First-principles data

We ran SG4 on strontium orthostannate (space group Fddd, No. 70) and found that its volume is 17.5 Å³/atom.